Calculations on AuAg$_{9}$In$_{2}$ (Cmmm, #65) ((001) plane strained biaxially by +1.2%) with GGA-PBE (remark: doubtful) yield an energy difference ΔE with respect to the unstrained lattice of 0.969 meV per atom.